According to r2SCAN, Ar at the Σ5 (001) twist grain boundary in bcc Mo (most stable site, one solute atom per 0.99 nm²) has a closest Ar-Mo separation at the solute atom of 2.44 Å, a Q_Bader(Ar solute) of -0.27 e and an Ar solute Voronoi volume of 18.2 Å3.